Simulation summary

PBEsol run on ordered TlBr₀.₈I₀.₂ [C2/m, monoclinic], (001) biaxial strain, ε = +1.5% finished: energy relative to the unstrained structure = 1.144 meV atom⁻¹, mean biaxial stress (tension positive) = 0.350 GPa
SevenNet-l3i5 (machine-learned potential) run on Ni₂Mo₃Nb₄ [P3̄m1, trigonal], -1.5% [11̄00] uniaxial strain finished: energy relative to the unstrained structure = 0.659 meV atom⁻¹, σ_uniaxial (tensile > 0) = -0.934 GPa